{"formula": "rhombohedral ScInTe2", "sg": "R-3m, No. 166", "xc": "r2SCAN", "incompressibility [GPa]": 34}